First-principles data

According to HSE06 on r2SCAN+rVV10 geometries, a free-standing (001) film of 6 cation layers cut from tetragonal (P42/nmc) ZrO2 (indexed on a 3.6 × 3.6 × 5.2 Å cell, with 4 H2O taken up on each face per 26 Å² cell) (remark: not checked against measurements; the bare film is only metastable; it may have no barrier to the lower form; some molecules are loosely bound and turn easily; sensitive to the arrangement of H; only metastable) has a change in ionization potential relative to the bare film (from the bulk VBM, averaged over both surfaces) of -0.60 eV. According to BEEF-vdW on rev-vdW-DF2 geometries, an ordered monolayer of the amine C10H6F17N (R-NH2 → RNH2*, R = 1H,1H,2H,2H-perfluorodecyl) on bare Cu(110) (2.79 molecules per nm², 1 per cell) (remark: not checked against measurements) has a WF of the uncoated surface of 4.65 eV.